Calculated properties

crystal  system  theory  remark  result
SiH$_{2}$I$_{2}$* → SiH$_{2}$I* + I* on Si-precovered Co/Si-terminated CoSi(100) (13.7 Si/nm²)  surface cell area 1.17 nm²  optB88-vdW//rev-vdW-DF2  not checked against measurements  reaction energy relative to isolated adsorbed species, without coadsorbate interactions -1.25 eV
the reaction Al(Me-amd)I* → Al(Me-amd)* + I* on Al-terminated NiAl(100)  Me-amd: N,N'-dimethylacetamidinate  rev-vdW-DF2  this method puts whole depositions too far uphill  reaction energy relative to isolated adsorbed species, without coadsorbate interactions -0.20 eV
reaction Al(acac)I2* → Al(acac)I* + I* on Al/Cu-terminated η2-CuAl(001) (axes b < c < a)  acac: acetylacetonate  RPBE//rev-vdW-DF2  this method puts whole depositions too far uphill  reaction energy relative to isolated adsorbed species, without coadsorbate interactions -0.78 eV
CH$_{3}$OH* → CH$_{3}$* + OH* on the Rh(111) surface with 1.9 (EtCp) nm⁻² preadsorbed  surface cell area 1.57 nm²  r²SCAN+rVV10//rev-vdW-DF2  not checked against measurements; the slab's lower magnetic state isn't used  reaction energy relative to isolated adsorbed species, without coadsorbate interactions -0.33 eV
cleavage of CH$_{3}$OH* into CH$_{3}$O* and H* on the (111) face of iridium predosed with 2.5 Me-amd per square nanometre  1.61 nm² cell, Me-amd: N,N'-dimethylacetamidinate  r²SCAN+rVV10//rev-vdW-DF2  not checked against measurements  reaction energy relative to isolated adsorbed species, without coadsorbate interactions -0.04 eV
α-cristobalite SiO$_{2}$(101) surface with 4.9 single silanols/nm²  etch step (*NH)SiF(CH3)2 + HF(g) + NH3(g) → *NH2 + NH3(g) + SiF2(CH3)2(g) (HF breaking the last Si-N back bond, with NH3 as the proton's relay), 1.63 nm² surface cell  RPBE//r²SCAN+rVV10  not checked against measurements  energy of reaction for infinitely separated reactants and products -0.94 eV; energy of reaction from infinitely separated reactants to surface-bound products prior to desorption -0.77 eV; energy required to desorb both gaseous products -0.17 eV
Pt(111) clean surface  reaction Pt(MeCp)Me3 → Pt(MeCp)Me2* + Me* (dissociative adsorption), 1.07 nm² surface cell  RPBE//r²SCAN+rVV10  not checked against measurements; its electronic state is in doubt  reaction energy ΔE, separated reactants → product 0.38 eV
the reaction acac* + H2O2* → Hacac* + OOH* on Cu(111)  Hacac: acetylacetone (enol), acac: acetylacetonate  r²SCAN+rVV10//rev-vdW-DF2  not checked against measurements  reaction energy relative to isolated adsorbed species, without coadsorbate interactions -0.10 eV
the reaction Si3H8* → SiH3SiH2* + SiH3* on Si-terminated tetragonal WSi2(112) precovered with 4.8 CH3 per nm²  1.24 nm² cell  RPBE//rev-vdW-DF2  not checked against measurements; the layer rearranges into a higher form than its reference, and a lower one may exist  reaction energy relative to isolated adsorbed species, without coadsorbate interactions 1.79 eV
borophosphosilicate glass with three B and two P to 14 Si (modelled as Si28B6P4O75)  reaction P=O + H2 → P(H)-OH of one molecule with one P=O bond, at one 1.46 Å bond picked for a low transition state, with the attacked P bonded to O at 1.46, O at 1.55, O at 1.57 and O at 1.57 Å, and the double bond's O to 1 P  r²SCAN+rVV10  this method missed its lab check on reaction energies; the glass is a bond-switching model  ΔE$_{rxn}$ (vs. free molecule + empty glass, negative = favourable) 1.03 eV
β-Si$_{3}$N$_{4}$(0001) with 6.0 × 10¹⁴ Cl/cm² and 6.0 × 10¹⁴ NH/cm²  etch step (*N)2(*NH)SiCl + HF(g) + HF(g) → (*N)2SiClF + *NH2 + HF(g) (HF breaking the Si-N back bond (to *NH), with a second HF as the proton's relay), 1.50 nm² surface cell  RPBE//r²SCAN+rVV10  not checked against measurements; the path runs on past a lower adduct  energy of reaction for infinitely separated reactants and products 1.77 eV; energy of reaction from infinitely separated reactants to surface-bound products prior to desorption 1.68 eV; desorption energy of the gas-phase product 0.09 eV
AlH$_{2}$(a) → AlH(a) + H(a) on the Al-terminated (10$\bar{1}$1) face of Ni$_{2}$Al$_{3}$  -  rev-vdW-DF2  this method puts whole depositions too far uphill  reaction energy relative to isolated adsorbed species, without coadsorbate interactions -0.17 eV
dissociation of adsorbed SiH$_{3}$Cl into SiH$_{3}$* and Cl* on Si-terminated CoSi$_{2}$(111) bearing 3.6 CO per nm²  surface cell area 1.12 nm²  RPBE//rev-vdW-DF2  not checked against measurements  reaction energy relative to isolated adsorbed species, without coadsorbate interactions -0.19 eV
conversion of adsorbed NH$_{3}$ and adsorbed iodine into adsorbed NH$_{2}$ and adsorbed HI on Si/Ti-terminated Ti$_{5}$Si$_{3}$(0001)  -  rev-vdW-DF2  not checked against measurements; the program warned about an electronic state  reaction energy relative to isolated adsorbed species, without coadsorbate interactions 1.78 eV
HCO(a) → CH(a) + O(a) on the Si-terminated (110) face of Mo$_{5}$Si$_{3}$  -  r²SCAN+rVV10//rev-vdW-DF2  not checked against measurements  reaction energy relative to isolated adsorbed species, without coadsorbate interactions -1.59 eV
hydroxylated m-HfO$_{2}$($\bar{1}$11) with 2.3 terminal and 2.3 bridging OH groups per nm²  reaction O-H* + SiMe3(NHSiMe3) → O-SiMe3* + SiMe3(NH2) (first ligand exchange), 1.31 nm² surface cell  r²SCAN+rVV10  not checked against measurements; other bonds change too  E$_{rxn}$ (separated products vs. separated reactants) -0.92 eV; E$_{rxn}$ with the gaseous product still adsorbed, relative to the separated reactants -2.21 eV; desorption energy of the gaseous product 1.29 eV